With HSE06, we obtain for a carbon-for-oxygen substitution paired with a carbon-for-oxygen substitution (C_O–C_O) in α-Al2O3 in R-3c, no. 167 (charge 0, spin 1, about C1 symmetry, nucleus: Al with 5 O at 1.86 to 2.02 Å and 1 C at 2.05 Å, 2.95 Å from the atom with the most spin) (remark: the isotropic part lacks core polarization) an isotropic hyperfine parameter a for ²⁷Al of 93.7 MHz and a b(²⁷Al) = (A_∥ − A_iso)/2 of 6.41 MHz.

Calculations on a ruthenium-for-aluminum substitution (Ru_Al) in wurtzite AlN in P6_3mc, no. 186 (charge -1, spin 1, about C3v symmetry, nucleus: Al with 4 N at 1.88 to 1.90 Å, 5.41 Å from the atom with the most spin, mean of 3 alike) with HSE06 (remark: the ground state is unsure; the isotropic part lacks core polarization) yield an isotropic hyperfine parameter a for ²⁷Al of 0.94 MHz and a b(²⁷Al) = (A_∥ − A_iso)/2 of 0.15 MHz.